{"formula": "monoclinic C₁₆H₁₄Cl₂CuN₄S₂", "sg": "P2₁/c", "xc": "r2SCAN+rVV10", "m_e*[010] [m_e]": 32}
{"formula": "monoclinic K₂PuZrTe₄", "sg": "P2/m", "xc": "r2SCAN+rVV10", "Pu 6d contribution to N(E_F) in states per eV per Pu atom": 0.20, "Pu 5f contribution to N(E_F) in states per eV per Pu atom": 2.06, "Zr 4d contribution to N(E_F) in states per eV per Zr atom": 1.05, "Te 5s contribution to N(E_F) in states per eV per Te atom": 0.004, "Te 5p contribution to N(E_F) in states per eV per Te atom": 0.073}
{"formula": "tetragonal Ta₂NbRh", "sg": "P4/mmm", "xc": "r²SCAN", "absorptive part of the interband relative permittivity at 3 eV": 15, "absorptive part of the interband relative permittivity at 5 eV": 15}
{"formula": "tetragonal RhNbO₄", "sg": "I4₁md", "xc": "HSE06", "theoretical band gap [eV]": 2.52}
{"formula": "monoclinic Ca₂IrSi₂", "sg": "C2/m", "xc": "r²SCAN", "plasma frequency [eV]": 2.93, "square root of the mean-square Fermi velocity [×10⁵ m/s]": 4.39, "ρλ [×10⁻¹⁶ Ω m²]": 26.5, "lowest Drude plasma frequency [eV]": 1.95, "plasma frequency along the direction where it is highest [eV]": 3.97, "figure of merit ρλ along the optimal transport axis [×10⁻¹⁶ Ω m²]": 15.0}
{"formula": "rhombohedral CoPdF₆", "sg": "R-3", "xc": "r2SCAN+U", "band gap pressure coefficient [meV/GPa]": 6.5, "theoretical V(dE_g/dV) [eV]": -0.26, "theoretical derivative of the smallest direct gap with respect to ln V [eV]": 0.10, "volume dependence of the magnetic moment, ∂ln m/∂ln V": -0.02, "K [GPa]": 40.3}
{"formula": "orthorhombic ErNiGe", "sg": "Pnma", "xc": "r²SCAN", "C_abs/V of a small sphere in water (400–700 nm) [μm²/μm³]": 16, "C_abs/V of a small sphere in water (700–1350 nm) [μm²/μm³]": 7.2}
{"formula": "triclinic K₂Cl₃F₆", "sg": "P-1", "xc": "r²SCAN", "average atomic basin volume of potassium from Bader analysis [Å^3]": 19.5, "average atomic basin volume of chlorine from Bader analysis [Å^3]": 23.5, "average atomic basin volume of fluorine from Bader analysis [Å^3]": 15.3}
{"formula": "tetragonal copper bismuthate", "sg": "I4cm", "xc": "r2SCAN+U", "modulus of the copper nuclear quadrupole coupling e²Qq/h [MHz]": 21.9, "maximum copper nuclear quadrupole resonance (NQR) frequency [MHz]": 11.0, "EFG V_zz (O) [×10²¹ V/m²]": -6.27, "η_Q(O)": 0.18, "modulus of the oxygen nuclear quadrupole coupling e²Qq/h [MHz]": 3.88, "maximum oxygen nuclear quadrupole resonance (NQR) frequency [MHz]": 1.16}
{"formula": "tetragonal RbScPb", "sg": "P4/nmm", "xc": "r2SCAN with spin–orbit coupling", "spin-splitting energy ΔE (VB) [meV]": 0.00, "valence-band spin-splitting strength α_v [eV Å]": 0.00, "conduction-electron spin splitting [meV]": 0.00, "spin-splitting coefficient α for conduction electrons [eV Å]": 0.00}
{"formula": "monoclinic Ca₃Ni₄Al₂", "sg": "C2/m", "xc": "r²SCAN", "average atomic basin volume of calcium from Bader analysis [Å^3]": 14.7, "average atomic basin volume of nickel from Bader analysis [Å^3]": 24.2, "average atomic basin volume of aluminum from Bader analysis [Å^3]": 14.1}
{"formula": "monoclinic NiAuAs₄", "sg": "P2₁/c", "xc": "r²SCAN", "volume per atom [A^3/atom]": 17.9}
{"formula": "Pa2TeS", "sg": "R-3m", "xc": "r²SCAN", "net spin moment [μ_B/atom]": 0.25}
{"formula": "La4Si4I3", "sg": "C2/m", "xc": "HSE06", "theoretical band gap [eV]": 0.00}
{"formula": "MnHf3Te8", "sg": "R-3m", "xc": "r2SCAN+rVV10", "volume per atom [A^3/atom]": 30.7}
{"formula": "tetragonal Cu₂Ge", "sg": "P4/nmm", "xc": "r²SCAN", "spectral position of the reflectivity minimum [nm]": 480, "reflectance at the local minimum of the reflection spectrum [%]": 46}